Simulation summary

With HSE06 (partly with r2SCAN force constants) + T-matrix and Boltzmann transport, we obtain for the point defect Bi(Ga) in GaN (charge +2, no free-carrier scattering, 1e20 defects/cm³, averaged over directions) (remark: the same calculation in r2SCAN missed its lab check on dopants that give free carriers; from a small supercell, whose images affect the defect strongly) a LTC at room temperature with the defect modelled solely by its mass difference ΔM of 106 W/m·K.